formula & space group & method & volume [Å³ per atom] \\
\hline
Sc$_{3}$Sn$_{3}$Si$_{2}$ & P$\bar{6}$2m & DFT-PBEsol & 20.4 \\